Simulation summary

## cubic CuAl<sub>2</sub>O<sub>4</sub> (copper aluminate) (Fd-3m, #227)
r²SCAN results
near-Fermi-level density of states (DOS, window half-width ≈ 0.4 eV): 0.426 states/eV per atom
spin polarization P close to the Fermi level: -97.04 %
maximum atom-resolved spin moment: 0.672 Bohr magnetons

## orthorhombic La<sub>2</sub>ScRh<sub>4</sub>Ge<sub>3</sub> (C222, #21)
GGA-PBEsol results
near-Fermi-level density of states (DOS, window half-width ≈ 0.4 eV): 0.608 states/eV per atom

## monoclinic Pd<sub>3</sub>Te<sub>4</sub> (C2/m, #12)
r2SCAN+SOC results
near-Fermi-level density of states (DOS, window half-width ≈ 0.4 eV): 0.493 states/eV per atom

## tetragonal Mg<sub>3</sub>Pt<sub>12</sub>Bi (P4/mmm, #123)
HSE06 results
near-Fermi-level density of states (DOS, window half-width ≈ 0.4 eV): 0.529 states/eV per atom